r²SCAN+rVV10 run on O vacancy with 2 N in place of 2 O beside it near the interface of amorphous Al2O3 on monolayer MoS2, d_int = 1.5 Å (in a-Al2O3, from interface #1) (remark: one site in one model; a metastable level in HSE06; includes a wider rearrangement of the stack; the same calculation in HSE06 missed its lab check) finished: CTL (+2/+1) referenced to the VBM of single-layer MoS2 = 0.08 eV
HISS run on interstitial hydrogen close to the interface of a-SiO2 on 1L MoS2, depth of 5.1 Å in amorphous SiO2 from interface 2, 1 O neighbor(s) in charge state +1, 1 Si neighbor(s) in charge state -1 (remark: one site in one model; its depth differs with its charge; the same calculation in HSE06 missed its lab check) finished: CTL (+1/-1) referenced to the VBM of single-layer MoS2 = 2.08 eV
HISS run on an S vacancy near the interface of h-BN on monolayer MoS2, 1.5 Å into the monolayer MoS2 from interface 1 (remark: one site in one model; the defect moves or rebonds away from this site; includes a wider rearrangement of the stack; the same calculation in HSE06 missed its lab check) finished: CTL (+1/0) referenced to the VBM of single-layer MoS2 = 0.11 eV